DFT results

Within r2SCAN, the (110) face of tetragonal hafnium titanium phosphide (HfTi2P) (P42/n) (remark: on (110), with the saddle 0.61 eV below the gas) is found to have a r2SCAN activation energy for NH3 dissociation from the gas phase of 0.00 eV.
The (130) surface of Ta3SiC (Cmcm) was studied in r2SCAN (remark: on (130), with the saddle 0.10 eV below the gas), where its r2SCAN activation energy for NH3 dissociation from the gas phase equals 0.00 eV.
Within r2SCAN, the (110) face of tetragonal Zr-Mo-In compound Zr2MoIn (P4/mmm) (remark: on (110), with the saddle 0.54 eV below the gas) is found to have a r2SCAN activation energy for NH3 dissociation from the gas phase of 0.00 eV.
Within r2SCAN, the (011) face of orthorhombic hafnium nickel germanide (Hf3Ni4Ge4) (Immm) (remark: on (011), with the saddle 0.38 eV below the gas) is found to have a r2SCAN activation energy for NH3 dissociation from the gas phase of 0.00 eV.
The (20-1) face of monoclinic gallium titanium oxide (Ga2Ti7O6) (C2/m) was studied in r2SCAN (remark: on the O side of (20−1), with the saddle 0.49 eV below the gas), where its r2SCAN activation energy for NH3 dissociation from the gas phase equals 0.00 eV.